First-principles data

At the HSE06 hybrid DFT level, Ca3Zn5O8 (space group P3m1) shows a computed bandgap of 2.7 eV.